r2SCAN run on HfFeP (Pnma), (001) slab, top layer Fe, then P finished: shift of the outer Fe atoms toward the vacuum, relative to the slab midplane = -0.08 Å
r2SCAN run on Ce₃CI₅ (P-1), (001) slab, top layer I, then I and I finished: shift of the outer I atoms toward the vacuum, relative to the slab midplane = -0.08 Å
r2SCAN+rVV10 run on orthorhombic mercuric oxide, (010) slab, top layer HgO, then HgO finished: shift of the outer Hg atoms toward the vacuum, relative to the slab midplane = 0.00 Å, shift of the outer O atoms toward the vacuum, relative to the slab midplane = -0.01 Å
r2SCAN run on Nd₃CuSnS₇ (P6₃), (10-10) slab, top layer S, then S and Nd finished: shift of the outer S atoms toward the vacuum, relative to the slab midplane = -0.14 Å